Calculated properties

Task: estimate the r²SCAN on r²SCAN+rVV10 geometries result for a surface Cu atom (bonded to 9 Cu, and to S of the adsorbate; level with the adsorbate-free surface's top heavy atom) beside intact adsorbed SF4 on Cu(111) (clean surface) (surface coverage 1.14 nm⁻²).
Answer: net Bader charge of the copper atom in the ground state 0.04 e and final-state Bader charge of Cu, including the core-hole charge 0.52 e

Q: What does DFT (r2SCAN) give for orthorhombic Cu3Sn (No. 59) (D0a structure, axes b < c < a)?
A: The copper (Cu) Bader charge on the site next to 8 Cu and 4 Sn is -0.09 e and the Bader atomic charge on Sn, site with 12 Cu neighbours is 0.26 e.

Task: estimate the r²SCAN on r²SCAN+rVV10 geometries result for a Cu atom (in C5H12CuNO; bonded to O and N, and to 2 Si of the surface) of the adsorbed product of the step Si-H* + Cu(dmap)2 → Si-Cu(dmap)* + Hdmap (dmap = 1-dimethylamino-2-propoxo) on dimerized Si(100) (2×1) with a monolayer of H, one on each dimer atom (surface coverage 0.85 nm⁻²) (remark: the product may have lower forms).
Answer: net Bader charge of the copper atom in the ground state 0.35 e, final-state Bader charge of Cu, including the core-hole charge 0.86 e, local spin magnetic moment on Cu in the ground state 0.17 Bohr magnetons, local spin moment ms(Cu) with the core hole present 0.04 Bohr magnetons and Bader electrons gained by the adsorbate upon core-hole creation (overestimates the charge transfer) 0.42

Q: What does DFT (r2SCAN) give for a defect pair of substitutional Mg on the Cu site and substitutional Mg on the Cu site in cubic dicopper oxide (No. 224) (charge +2, atom: Cu with 2 O at 2.05 to 2.08 Å and 4 Cu at 2.31 to 2.55 Å, part of the defect)?
A: The net Bader charge on Cu in the ground state is 0.39 e and the Δq_Bader(Cu) relative to the pristine bulk is -0.16 e.

Task: estimate the DFT (r2SCAN) result for Cu migration by the vacancy mechanism in ScAl (Pm-3m) (on Al's site, paired with a vacancy of Al).
Answer: Bader charge on Cu at the saddle point -2.04 e, Cu magnetic moment at the saddle point 0 Bohr magnetons, saddle-point relaxation volume 7.6 Å^3, minimum Cu-Al distance at the transition state 2.38 angstrom and minimum Cu-Sc distance at the transition state 2.82 angstrom

Task: estimate the r²SCAN (VASP) result for copper on a gold site at a coherent twin boundary (CTB) on (111) in cubic gold (No. 225).
Answer: Bader charge on Cu at the site closest to the fault plane 0.5 e, minimum Cu–Au separation for the site nearest the fault plane 2.863 angstrom, Cu off-site displacement (site nearest the fault plane) 0.00 angstrom, Bader charge on Cu in the bulk-like region far from the fault 0.5 e, d_min(Cu–Au) far from the fault 2.857 angstrom and off-center displacement of Cu far from the fault 0.00 angstrom